Compound  System  Theory  Remark  Result
free-standing (110) slab of monoclinic (P21/c) HfO2 with 6 cation layers  without adsorbed species  r2SCAN+rVV10  not checked against measurements; the k-mesh can miss a band edge  ionisation energy (mean of both faces) 6.12 eV; depth of the conduction band minimum below the vacuum level, averaged over both faces 1.80 eV; calculated band gap (counting any surface states) 4.32 eV
free-standing (110) slab of monoclinic (P21/c) ZrO2 with 8 cation layers  1×2 surface cell, no adsorbates  one-shot HSE06 on r2SCAN+rVV10 orbitals and geometries  this method missed its lab check; the k-mesh can miss a band edge  ionisation energy I from bulk Ev (mean of top and bottom faces) 6.81 eV
free-standing (011) slab of monoclinic (P21/c) Hf0.5Zr0.5O2 with 8 cation layers  ordering: alternating Hf/Zr planes, surface substitution: O → 2 F, substitutions per face per cell: 3, cell area: 38 Å²  one-shot HSE06 on r2SCAN+rVV10 orbitals and geometries  this method missed its lab check; the k-mesh can miss a band edge  IE from the bulk valence band edge (higher-E_vac face) 10.41 eV; ionization energy from the bulk VBM at the surface with the lower vacuum level 10.34 eV